{"compound": "HfMo2O8", "space_group": "P-3m1", "method": "rVV10", "remark": "doubtful: it relaxed to a cell whose proportions differ from the given one's by over 8%", "mean atomic volume [A^3/atom]": 16}
{"compound": "YRuO3", "space_group": "Pnma", "method": "MACE-MPA-0 (machine-learned potential)", "mean atomic volume [A^3/atom]": 12}
{"compound": "Mo2VSi3", "space_group": "Amm2", "method": "GGA-PBEsol", "mean atomic volume [A^3/atom]": 14}
{"compound": "CrPdFe4", "space_group": "F-43m", "method": "PET-OMat-S (machine-learned potential)", "mean atomic volume [A^3/atom]": 13}